Computed values

Y4PS3 [Pm-3m] / r²SCAN / unscreened plasma energy of free electrons 5.74 eV / lowest plasmon 2.33 eV / width of clear window above plasmon 0.00 eV / plasmonic quality −ε1/ε2 at 633 nm 2.5 / sunlight absorbed by an opaque piece 34 % / daylight through a 10 nm film 85 %